compound  space group  system  theory  density of states within about 0.4 eV of the Fermi energy [states/eV per atom]
Sn2GeSi9  P3m1  neutral V_Si (site 3 of 9), periodic cell with 48 atoms  mBEEF  0.162